First-principles data

- Nb2MoIn9 (Fmmm): GGA-PBEsol energy relative to the composition-weighted average of MoIn3 and NbIn3 in their I4/mmm forms 8.113 meV/atom, isotropic Poisson ratio (VRH) 0.366, aggregate compressional wave velocity V_P 4.041 km/s, S-wave velocity of the polycrystalline material 1.857 km/s, Debye temperature from elastic constants 229.2 K